DFT results

Ru in place of one Rh atom 1.2 Å below the Rh(110) surface | rev-vdW-DF2 | height of Ru relative to the top atomic plane of the clean surface: -1.20 Å | Ru offset from the lattice site: 0.00 Å | distance between Ru and the closest Rh atom: 2.59 Å | q_Bader(Ru): 0.23 e | maximum host-atom displacement: 0.03 Å